Computed values

Compound & Space group & Case & Functional & Remark & Ionization energy [eV] \\
\hline
Ag3AsS4 & I-42m & (100) surface, 11.3 Å film & DFT-PBEsol & - & 5.89 \\
KH2NiPO5 & Pmn21 & (100) surface, 11.0 Å film & DFT (LDA) & - & 5.10 \\
ordered MoSSe0.5Te0.5 & - & sheet & r²SCAN+rVV10 & doubtful & 5.27 \\
FrPbCO3F(11-20) & P-6m2, #187 & d_slab = 10.8 Å & DFT-PBEsol & - & 5.39 \\